Calculated properties

TaWS₃Se (space group P3m1), neutral vacant Se site (Va_Se), 24-atom supercell by r²SCAN+D3(BJ) (remark: doubtful) → density of states within about 0.4 eV of the Fermi energy 0.382 states/eV per atom
Hf₃W₃C₅ (space group Cm) by PBE → density of states within about 0.4 eV of the Fermi energy 0.357 states/eV per atom
Hf3Zr2N5 (space group C2/m), neutral N vacancy (next to 5 Hf and 1 Zr), 30-atom cell by r²SCAN → density of states within about 0.4 eV of the Fermi energy 0.326 states/eV per atom
BaMg4Si3 (space group P4/mmm), Ge substituting for Si (9-fold site), 8.33% Ge by r²SCAN → density of states within about 0.4 eV of the Fermi energy 0.124 states/eV per atom
Pd₂Ni₂SiGe₃ (space group Pm), Mn at the Ni position (Mn_Ni) (next to 4 Ge, 4 Pd and 2 Si), (001) biaxial strain ε∥ = +3% (ordered-cell indexing), 12.5% Mn by PBEsol → density of states within about 0.4 eV of the Fermi energy 0.343 states/eV per atom, degree of spin polarisation around EF -10.09 %, net spin magnetic moment per cell 1.688 μ_B, largest local spin magnetic moment μ_spin 1.889 μ_B
PdPtTe2 (space group Pmmm), Ag substituting for Pd, 25% Ag by r²SCAN → density of states within about 0.4 eV of the Fermi energy 0.232 states/eV per atom
Heusler LiPd₂Ge, neutral vacant Pd site (Va_Pd), 32-atom supercell by r²SCAN → density of states within about 0.4 eV of the Fermi energy 0.384 states/eV per atom
Sb (space group Im-3m) by PW91+SOC → density of states within about 0.4 eV of the Fermi energy 0.657 states/eV per atom
Nb₂VTiN₄ (space group P-3m1), neutral Nb on the vanadium site (Nb_V), 32-atom supercell by PBEsol → density of states within about 0.4 eV of the Fermi energy 0.508 states/eV per atom
HfTiMo₂Si₄ (space group Pmm2) by PBE → density of states within about 0.4 eV of the Fermi energy 0.582 states/eV per atom
IrCuAl₄ (space group I422) by r²SCAN+rVV10 → density of states within about 0.4 eV of the Fermi energy 0.372 states/eV per atom
Nb3Cr3Ga2 (space group R32) by PBE (remark: doubtful) → density of states within about 0.4 eV of the Fermi energy 1.043 states/eV per atom
Pt (space group Fm-3m), Ag substituting for Pt, 1 in 27 by LDA → density of states within about 0.4 eV of the Fermi energy 1.484 states/eV per atom
C15 NbCr₂ (space group Fd-3m) by PBEsol (remark: doubtful) → density of states within about 0.4 eV of the Fermi energy 1.017 states/eV per atom
Ta₂NbN₃ (space group P-62c) by PBEsol → density of states within about 0.4 eV of the Fermi energy 0.115 states/eV per atom
IrCoCu₂Al₄ (space group Cmm2), neutral vacant Co site (Va_Co), 32-atom supercell by LDA → density of states within about 0.4 eV of the Fermi energy 0.189 states/eV per atom
NbMo (space group Cmmm), neutral vacant Mo site (Va_Mo), 32-atom supercell by PBE → density of states within about 0.4 eV of the Fermi energy 0.818 states/eV per atom
TaWC (space group P3m1), Si at the C position (Si_C), substituted fraction x = 1/9 by PBEsol → density of states within about 0.4 eV of the Fermi energy 0.354 states/eV per atom
BaSrTa2O6 (space group P4/mmm), neutral Ta vacancy, 30-atom cell by r²SCAN → density of states within about 0.4 eV of the Fermi energy 0.105 states/eV per atom
HfTi₂N₃ (space group P2/m), neutral vacant N site (Va_N) (site 2 of 4), 24-atom supercell by r²SCAN+SOC → density of states within about 0.4 eV of the Fermi energy 0.411 states/eV per atom
VMoN2 (space group P-3m1) by PBEsol → density of states within about 0.4 eV of the Fermi energy 0.464 states/eV per atom
Ta3Mo3N4 (space group P4mm), P substituting for N (site 3 of 4), 6.25% P by PBEsol → density of states within about 0.4 eV of the Fermi energy 0.348 states/eV per atom
TaMo₃S₆Se₂ (space group Pm), As at the S position (As_S) (site 1 of 6), doped with 16.7% arsenic by LDA → density of states within about 0.4 eV of the Fermi energy 0.373 states/eV per atom
Au₅CuSn₆ (space group R-3) by PBEsol → density of states within about 0.4 eV of the Fermi energy 0.333 states/eV per atom
HfSi₂ (space group C2/c) by PBEsol → density of states within about 0.4 eV of the Fermi energy 0.247 states/eV per atom
orthorhombic OsB2 (space group Pmmn) by rSCAN → density of states within about 0.4 eV of the Fermi energy 0.200 states/eV per atom
SnC (space group P3m1) by PBE → density of states within about 0.4 eV of the Fermi energy 0.108 states/eV per atom
ZrSnSe₄ (space group P2/m), Bi at the Sn position (Bi_Sn), substituted fraction x = 1/4 by PBE+D3(BJ) (remark: doubtful) → density of states within about 0.4 eV of the Fermi energy 0.259 states/eV per atom
Hf₃ZrN₄ (space group Pm-3m) by r²SCAN → density of states within about 0.4 eV of the Fermi energy 0.305 states/eV per atom, GH 165.9 GPa, VRH-averaged elastic modulus E 416.8 GPa, enthalpy of mixing ΔH_mix from the Fm-3m end members HfN and ZrN 3.380 meV per atom, Poisson's ratio from the Hill-averaged bulk and shear moduli 0.256, longitudinal acoustic velocity (polycrystalline average) 6.442 km s⁻¹
Ta₃Ti₂C₅ (space group C2/m) by r²SCAN+rVV10 → density of states within about 0.4 eV of the Fermi energy 0.284 states/eV per atom
ZrTiNbN₃ (space group I4mm) by PBEsol → density of states within about 0.4 eV of the Fermi energy 0.409 states/eV per atom
B1 HfN by PBEsol → density of states within about 0.4 eV of the Fermi energy 0.275 states/eV per atom